Calculated properties

Task: estimate the r2SCAN result for CaTaSbO6 [Pna21].
Answer: shear modulus 85 GPa and Young's modulus 212 GPa

Task: estimate the r2SCAN+rVV10 result for a (011)-oriented surface of VSbO4 (vanadium antimonate) [C2/c].
Answer: ionization energy 6.26 eV

Q: What does HSE06, as a correction to r2SCAN+rVV10 give for a (0001)-oriented Ag2HfCl6 surface [P-31m]?
A: The ionisation energy by HSE06 is 7.90 eV and the electron affinity by HSE06 is 3.88 eV.

Task: estimate the r2SCAN result for Mg2As2O7 [P21].
Answer: formation energy -2.05 eV/atom

Q: What does r2SCAN+rVV10 give for CsAlTe2 [I4/mcm]?
A: The formation energy is -0.98 eV/atom.

Task: estimate the r2SCAN result for Ca5Re6O24 [C2].
Answer: volume 13.6 Å³/atom

Task: estimate the r2SCAN result for TiPt6Bi [R-3m] (nonmagnetic calculation).
Answer: formation energy -0.45 eV/atom

Q: What does r2SCAN+rVV10 give for CoAlTe [C2/m]?
A: The formation energy is -0.10 eV/atom.

Q: What does r2SCAN+rVV10 give for a (20-1)-oriented monoclinic gadolinium oxide surface [C2/m]?
A: The surface energy is 1.05 J/m2.

Task: estimate the r2SCAN result for MgGa2N2 [P63/mmc].
Answer: density 5.49 g/cm³, energy above competing phases -9 meV/atom and cohesive energy 4.06 eV/atom

Task: estimate the r2SCAN result for HfW2C3 [P63/mmc].
Answer: bulk modulus 346 GPa

Q: What does r2SCAN+rVV10 give for Bi3InO6 [R-3]?
A: The shear modulus is 32 GPa and the Young's modulus is 85 GPa.

Task: estimate the r2SCAN+rVV10 result for ZrTaOs2 [Fm-3m].
Answer: formation energy -0.42 eV/atom

Q: What does r2SCAN give for Ca12Y18ZnGe18 [R-3m] (remark: the magnetic order is undecided)?
A: The net magnetic moment is 0.08 μB/atom.

Task: estimate the r2SCAN result for a (11-22)-oriented rosiaite-type strontium metaantimonate surface.
Answer: surface energy 1.08 J/m2

Task: estimate the r2SCAN result for CaMgGe [Pnma].
Answer: density 3.28 g/cm³, energy above competing phases -93 meV/atom and cohesive energy 3.22 eV/atom

Task: estimate the r2SCAN result for Na8La10N2S17 [Cm].
Answer: volume 25.0 Å³/atom

Task: estimate the r2SCAN result for Cs2RbYH5F [I4mm].
Answer: net magnetic moment 0.00 μB/atom

Q: What does r2SCAN give for a (113)-oriented Zr2Ti5Al13 surface [P4/mmm]?
A: The surface energy is 1.59 J/m2.

Q: What does r2SCAN give for ordered Ti3In0.5Ga0.5 [Pm-3]?
A: The largest atomic moment is 0.62 μB, the magnetisation is 0.00 T, the size of the spin polarisation at Fermi level is 0.00 % and the lead of parallel spins over the best other order is -12 meV per magnetic atom.

Task: estimate the r2SCAN+rVV10 result for RuSi [Pnma].
Answer: formation energy -0.58 eV/atom
Experimentally, RuSi (phase not stated) has a formation enthalpy of -84.098 kJ/mol.

Q: What does BEEF-vdW, on RPBE's structures give for a (0001)-oriented D024 HfPd3 surface?
A: The adsorption energy of H by BEEF-vdW is -0.36 eV, the adsorption energy of CO by BEEF-vdW is -0.90 eV and the adsorption energy of H less that of CO by BEEF-vdW is 0.55 eV.

Task: estimate the r2SCAN result for Zr8Ge8Sb2AsTe5 [Cmm2].
Answer: formation energy -0.80 eV/atom

Task: estimate the r2SCAN result for Ag7V8O24 [Pm].
Answer: density 5.22 g/cm³, energy above competing phases 21 meV/atom, cohesive energy 5.09 eV/atom and states at Fermi level 0.14 per eV per atom